{"compound": "HfO2", "space_group": "Pca21", "system": "interstitial H next to interstitial O, charge 0, spin 1/2, about C1 symmetry, nucleus: Hf with 8 O at 2.07 to 2.25 Å, 2.22 Å from the atom with the most spin", "method": "HSE06", "remark": "this charge is never the stable one; the electron may be partly the host's own; the isotropic part lacks core polarization", "¹⁷⁷Hf principal hyperfine coupling constant (smallest in magnitude) [MHz]": -20.1, "hafnium-177 hyperfine interaction tensor eigenvalue with the middle absolute value [MHz]": -21.3, "¹⁷⁷Hf HFC principal value A_ii (greatest in magnitude) [MHz]": -23.8}